Computed values

We ran r2SCAN+rVV10 on MgCO3·5H2O (P-1, No. 2) and found that its total magnetic moment per atom is 0.0 μB per atom.
When VNiB (Cmcm, No. 63) is calculated with DFT (r2SCAN), the total magnetic moment per atom is 0.0 μB per atom.
When Mn2CoGeC (P4/mmm, No. 123) is calculated with DFT (r2SCAN) (remark: not an altermagnet), the current spin polarization along the optimal direction is 0.00 %, the maximum altermagnetic splitting ΔE_max is 0.00 eV and the mean altermagnetic band splitting is 0.000 eV.
We ran r2SCAN+rVV10 on LiMnSb (P4/nmm, No. 129) and found that its maximum on-site magnetic moment is 4.00 Bohr magnetons, its magnetic polarization J is 0.00 T and its energy gain of the FM state over the most stable alternative spin configuration is -318 meV per magnetic atom.
When NaNi2In3O7 (R-3m, No. 166) is calculated with r2SCAN+U, the density is 5.38 g/cm³ and the total DOS at the Fermi energy is 0.023 per eV per atom.
When LiHgTe2 (R-3m, No. 166) is calculated with r2SCAN+rVV10, the heat of formation is -0.3 eV atom⁻¹.
When Cs10Pt3Ge4 (I-42m) is calculated with DFT (r2SCAN), the heat of formation is -0.1 eV atom⁻¹.
When Sc4Fe3CuSn4 (Pm) (double counting: fixed, bands: r2scan, kelvin: 600) is calculated with r2SCAN+DMFT at 600 K with a fixed double counting, the magnetic-ion contribution to the states at the poorer edge of the DMFT gap (0 if there is no gap or a wide band sets it) is 0.00 %.
When Cu2Mo2O5 (R-3m, No. 166) is calculated with DFT (r2SCAN) (remark: the magnetic order is undecided), the maximum on-site magnetic moment is 0.13 Bohr magnetons, the magnetic polarization J is 0.03 T and the abs((N_↑ − N_↓)/(N_↑ + N_↓)) at E_F is 73 %.
We ran HSE06+D3 on CuSnP (R3m, No. 160) and found that its mean atomic volume is 18 A^3/atom.
When Sr3LaWN5 (Pna21) is calculated with DFT (r2SCAN), the total magnetic moment per atom is 0.0 μB per atom.
When Al2NbVTe6 (P-1) is calculated with r2SCAN+rVV10, the mean atomic volume is 28 A^3/atom.
We ran r2SCAN+rVV10 on LaRuF7 (P212121) (remark: the magnetic order is undecided) and found that its maximum on-site magnetic moment is 1.15 Bohr magnetons, its magnetic polarization J is 0.20 T and its energy gain of the FM state over the most stable alternative spin configuration is 0.0 meV per magnetic atom.
We ran optB86b-vdW on As2TeSeS (Cc, No. 9) and found that its density is 4.49 g/cm³ and its energy above the convex hull of competing phases is 85 meV/atom.
When CoPd5ZnS2 (I-4m2) is calculated with DFT (r2SCAN), the maximum on-site magnetic moment is 1.74 Bohr magnetons, the magnetic polarization J is 0.00 T, the abs((N_↑ − N_↓)/(N_↑ + N_↓)) at E_F is 0.00 % and the energy gain of the FM state over the most stable alternative spin configuration is -84 meV per magnetic atom.
When Pd3InSi4 (P6/mmm, No. 191) is calculated with DFT (r2SCAN), the heat of formation is -0.1 eV atom⁻¹.
When the LiCrO3(11-20) surface (R3c, No. 161) is calculated with DFT (r2SCAN), the vacuum work function is 5.9 eV.
We ran r2SCAN+rVV10 on Co2Ni (P-3m1) and found that its total magnetic moment per atom is 1.4 μB per atom.
When Sr3VO5 (P4/nbm) is calculated with r2SCAN+U, the heat of formation is -3.0 eV atom⁻¹.
When FeCoSi (P-62m, No. 189) is calculated with DFT (r2SCAN), the maximum on-site magnetic moment is 2.57 Bohr magnetons, the magnetic polarization J is 1.06 T, the abs((N_↑ − N_↓)/(N_↑ + N_↓)) at E_F is 48 % and the energy gain of the FM state over the most stable alternative spin configuration is 90 meV per magnetic atom.
When Ag3VO4 (silver orthovanadate) (P212121, No. 19) is calculated with DFT (r2SCAN), the calculated bandgap is 1.5 eV.
When TlPr2MnTe5 (Pmmn, No. 59) is calculated with DFT (r2SCAN) (remark: 4f moments left out), the maximum on-site magnetic moment is 4.32 Bohr magnetons, the magnetic polarization J is 0.00 T, the abs((N_↑ − N_↓)/(N_↑ + N_↓)) at E_F is 0.00 % and the energy gain of the FM state over the most stable alternative spin configuration is -59 meV per magnetic atom.
When PtSiO4 (Pnc2, No. 30) is calculated with DFT (r2SCAN), the density is 8.68 g/cm³, the energy above the convex hull of competing phases is 169 meV/atom and the cohesive energy (E_coh) is 5.27 eV atom⁻¹.
We ran DFT (r2SCAN) on Cs2EuO2 (P-1, No. 2) (remark: the magnetic order is undecided) and found that its maximum on-site magnetic moment is 6.08 Bohr magnetons, its magnetic polarization J is 0.32 T, its abs((N_↑ − N_↓)/(N_↑ + N_↓)) at E_F is 70 % and its energy gain of the FM state over the most stable alternative spin configuration is 2 meV per magnetic atom.
We ran DFT (r2SCAN) on Ca3N2 (calcium nitride) (Pnma, No. 62) and found that its r2SCAN high-frequency relative permittivity is 6.14.
When Mn4Ir3Al (P4/mmm, No. 123) is calculated with DFT (r2SCAN), the total magnetic moment per atom is 0.0 μB per atom.
When LaCrGeO5 (C2/c, No. 15) is calculated with DFT (r2SCAN), the heat of formation is -2.7 eV atom⁻¹.
When ZrSn2Se6 (P-3m1, No. 164) is calculated with r2SCAN+rVV10, the mean atomic volume is 26 A^3/atom.
When Sr2Y2CP2 (Cmce, No. 64) is calculated with DFT (r2SCAN), the total magnetic moment per atom is 0.0 μB per atom.
We ran r2SCAN+rVV10 on Rb2(NH2)Cl (Pbcm, No. 57) and found that its heat of formation is -1.1 eV atom⁻¹.
When Lu2In3P5 (P3m1, No. 156) (treated as non-magnetic) is calculated with r2SCAN+rVV10, the mean atomic volume is 27 A^3/atom.
When SrGa2Sn3 (Pnma) is calculated with DFT (r2SCAN), the heat of formation is -0.3 eV atom⁻¹.